{"formula": "MnFe3B2", "sg": "Fdd2", "xc": "r2SCAN", "shear modulus [GPa]": 141, "Young's modulus [GPa]": 342}
{"formula": "V2Mn2C", "sg": "P4/nmm", "xc": "r2SCAN", "shear modulus [GPa]": 104, "Young's modulus [GPa]": 244}
{"formula": "CdI2-type SnSe2", "xc": "r2SCAN+rVV10", "shear modulus [GPa]": 20, "Young's modulus [GPa]": 49}
{"formula": "GdCoGe", "sg": "P4/nmm, No. 129", "xc": "r2SCAN", "shear modulus [GPa]": 49, "Young's modulus [GPa]": 123}
{"formula": "Pd6Cu7", "sg": "P63/mmc", "xc": "r2SCAN", "shear modulus [GPa]": 56, "Young's modulus [GPa]": 151}
{"formula": "MgGa2SiAs4", "sg": "I-42m, No. 121", "xc": "r2SCAN+rVV10", "shear modulus [GPa]": 39, "Young's modulus [GPa]": 99}
{"formula": "Mn4AlGe", "sg": "Amm2, No. 38", "xc": "r2SCAN", "shear modulus [GPa]": 65, "Young's modulus [GPa]": 158}
{"formula": "Rh5Ge3", "sg": "Pbam, No. 55", "xc": "r2SCAN", "shear modulus [GPa]": 61, "Young's modulus [GPa]": 165}